1. Sn2Pb9Si in P3m1: PET-MAD-S 1.6 (machine-learned potential) formation energy 0.23 eV per atom
2. Al4YZr in #216: HSE06 hybrid DFT formation energy -0.58 eV per atom